Computed values

compound & case & method & remark & result \\
\hline
gaseous Ga(AsH3) & name: (arsine)gallium & binary-encounter-Bethe (BEB) theory on Hartree-Fock orbitals with an ωB97M-V threshold & not checked against measurements & total electron-impact ionization cross section at 50 eV 9.90 Å²; total electron-impact ionization cross section at 70 eV 9.62 Å²; total electron-impact ionization cross section at 100 eV 8.76 Å²; total electron-impact ionization cross section at 200 eV 6.48 Å²; total electron-impact ionization cross section at 500 eV 3.75 Å²; total electron-impact ionization cross section at 1000 eV 2.30 Å² \\
gaseous CuCl(PH3) & name: chloro(phosphine)copper & ωB97X-D3(BJ) & - & zero-point energy 0.784 eV; lowest harmonic wavenumber 84 cm-1; highest harmonic wavenumber 2522 cm-1 \\
the reaction SiCl3CH3* → SiCl2CH3* + Cl* on Si-terminated C49-TiSi2(021) (axes a < c < b) & - & harmonic transition-state theory on optB88-vdW//rev-vdW-DF2 & the same calculation in rev-vdW-DF2 missed its lab check on barriers & log10 of the forward rate constant in s⁻¹ (200 °C) 3.9; log10 of the forward rate constant in s⁻¹ (300 °C) 5.3; log10 of the forward rate constant in s⁻¹ (400 °C) 6.3; log10 of the backward rate constant in s⁻¹ (300 °C, per site at unit coverages) -3.0; log10 of the reaction probability per collision from the gas (300 °C) -6.8 \\
solid Ga(C4H11N)H3 (C4H11N has SMILES CC(C)(C)N) & molecular crystal, space group Pnma, 4 formula units per primitive cell & rev-vdW-DF2 & - & density 1.299 g/cm³; shortest lattice constant 5.851 Å; middle lattice constant 7.802 Å; longest lattice constant 16.339 Å \\
Mg substituting for Ni at the Σ5 (310)[001] symmetric tilt grain boundary in NiAl with the CsCl structure & solute swapped for a Ni atom 2.0 Å from the plane of the boundary, one per 0.78 nm² of boundary area & DFT (r2SCAN) & not checked against measurements & segregation energy from a substitutional site in bulk NiAl (negative if bound) -0.39 eV \\
vacuum-separated Hf0.5Zr0.5O2 (011) slab containing 8 cation planes and constructed from the nonpolar orthorhombic structure (space group Pbcn) & indices in the a, b, c = 4.9, 5.7, 5.2 Å setting, Hf/Zr alternating plane by plane, adsorbate-free & r2SCAN+rVV10 & not checked against measurements; the k-mesh can miss a band edge & ionisation energy (face with the higher vacuum level) 7.39 eV; ionisation energy (face with the lower vacuum level) 7.12 eV; electron affinity (face with the higher vacuum level) 2.95 eV; electron affinity (face with the lower vacuum level) 2.67 eV; calculated band gap (counting any surface states) 4.45 eV \\
adsorbed NO on Al/Ir-terminated IrAl(110) & - & detailed balance with unit sticking on optB88-vdW//rev-vdW-DF2 & the same calculation in rev-vdW-DF2 missed its lab check on binding energies & log10 of the desorption rate constant in s⁻¹ (200 °C) -3.4; log10 of the desorption rate constant in s⁻¹ (300 °C) 0.0; log10 of the desorption rate constant in s⁻¹ (400 °C) 2.3 \\
amorphous SiO2 with an OH coverage of 4.1 nm⁻² & etch step (*O)2Si(OH)2 + HF(g) → (*O)2SiF(OH) + H2O(g) (HF replacing OH, with a neighbouring group of the surface as the proton's relay), Si site with initial Si–O bond lengths of 1.60, 1.63, 1.64 and 1.64 Å, cell area 1.45 nm² & HSE06-D3(BJ)//r2SCAN+rVV10 & r2SCAN+rVV10 missed its lab check on barriers; one patch of a glass that a learned potential made; one site of one small amorphous model; the surface is metastable, as it has a lower form & activation barrier (from the adsorbed state) 0.99 eV; transition-state energy (relative to the separated reactants) 0.25 eV; reverse barrier (from the adsorbed products) 0.45 eV \\